Simulation summary

Task: estimate the r2SCAN result for the (11-22) surface of hexagonal Ti2CuZn3 intermetallic in P63/mmc.
Answer: γ_surf 1.80 J/m²

Q: What does r2SCAN give for the (110) surface of orthorhombic cesium magnesium germanide (Cs2MgGe4) in Cmcm (remark: may be polar)?
A: The γ_surf is 0.31 J/m².

Q: What does r2SCAN give for the (110) surface of V6InGa in P4/mmm?
A: The γ_surf is 2.62 J/m².

Task: estimate the r2SCAN result for the (10-14) surface of rhombohedral lutetium iron chromium oxide (LuFe2CrO6) in R3 (remark: may be polar).
Answer: γ_surf 1.59 J/m²

Task: estimate the r2SCAN result for the (100) surface of cubic PtBe intermetallic in P213.
Answer: γ_surf 1.86 J/m²

Q: What does r²SCAN+rVV10 give for the (2-1-13) surface of rhombohedral cesium strontium cadmium iodide (Cs2SrCdI6) in R3?
A: The γ_surf is 0.17 J/m².

Task: estimate the r2SCAN result for the (31-1) surface of monoclinic Th2C2Sb in C2/c.
Answer: γ_surf 0.76 J/m²

Q: What does r2SCAN give for the (001) surface of tetragonal Hf2MnCo intermetallic in P4/mmm?
A: The γ_surf is 2.39 J/m².

Task: estimate the r2SCAN result for the (110) surface of monoclinic aluminium phosphate (AlPO4) in P2 (remark: perhaps lowered by a distortion).
Answer: γ_surf 0.93 J/m²

Task: estimate the r2SCAN result for the (210) surface of NaBaAlWO6 in P42/mmc.
Answer: γ_surf 1.09 J/m²

Q: What does r2SCAN give for the (311) surface of MgAl2S4 in Fd-3m?
A: The γ_surf is 0.70 J/m².

Task: estimate the r2SCAN result for the (10-11) surface of Ge3N4 in P31c (remark: may be polar).
Answer: γ_surf 2.23 J/m²

Q: What does r2SCAN give for the (31-2) surface of monoclinic SrCaAlAsO6 in Cm?
A: The γ_surf is 1.28 J/m².

Task: estimate the r2SCAN result for the (10-10) surface of hexagonal lithium nickel nitride (Li5NiN2) in P6/mmm.
Answer: γ_surf 0.52 J/m²

Q: What does r²SCAN+rVV10 give for the (101) surface of HgCdSi2P4 in I-4?
A: The γ_surf is 0.95 J/m².

Task: estimate the r2SCAN result for the (011) surface of CsK2LiGe2Si2 in P212121 (remark: perhaps lowered by a distortion).
Answer: γ_surf 0.33 J/m²

Q: What does r2SCAN give for the (001) surface of orthorhombic MnCoAl intermetallic in Cmcm?
A: The γ_surf is 2.13 J/m².

Q: What does r2SCAN give for the (100) surface of NaCl-type strontium telluride?
A: The γ_surf is 0.33 J/m².

Q: What does r²SCAN+rVV10 give for the (100) surface of monoclinic bismuth ruthenium oxide (BiRuO4) in C2 (remark: perhaps lowered by a distortion)?
A: The γ_surf is 0.93 J/m².

Q: What does r2SCAN give for the (001) surface of MgCoNi in Imma?
A: The γ_surf is 1.89 J/m².

Task: estimate the r²SCAN+rVV10 result for the (102) surface of tetragonal silver manganese indium telluride (AgMn2InTe4) in I-42m.
Answer: γ_surf 0.46 J/m²

Q: What does r2SCAN give for the (111) surface of double perovskite Cs2InSbCl6?
A: The γ_surf is 0.08 J/m².

Q: What does r2SCAN give for the (111) surface of half-Heusler titanium nickel tin in F-43m (no spin)?
A: The γ_surf is 1.86 J/m².

Q: What does r2SCAN give for the (110) surface of cubic titanium iron aluminum silicide (Ti8Fe16AlSi7) in Fm-3m (no spin)?
A: The γ_surf is 2.98 J/m².